Computed values

ωB97M-V//r2SCAN+rVV10 predicts that the reaction O-H* + Ru(EtCp)(dmpd) → O-Ru(EtCp)* + Hdmpd (Ru(EtCp)(dmpd) = (2,4-dimethylpentadienyl)(ethylcyclopentadienyl)ruthenium) on amorphous SiO$_2$ with 4.1 OH per 100 Å² of surface (slab cell with a surface area of 1.45 nm²) (remark: r2SCAN+rVV10 missed its lab check on barriers; an approximate top, which may be no true saddle; one patch of a glass that a learned potential made; the slab has a lower form) has an activation barrier relative to the adsorbed state of 0.87 eV and an E$_{TS}$ relative to the separated reactants of -0.45 eV.
ωB97M-V//r2SCAN+rVV10 predicts that the reaction Si-H* + MoO2Cl2 → Si-Cl* + MoHO2Cl on H-terminated 4H-SiC(0001) (one H per surface Si atom) (slab cell with a surface area of 0.98 nm²) (remark: r2SCAN+rVV10 missed its lab check on barriers; on the hexagonally stacked one of this polytype's two terraces) has an activation barrier relative to the adsorbed state of 1.64 eV and an E$_{TS}$ relative to the separated reactants of 1.28 eV.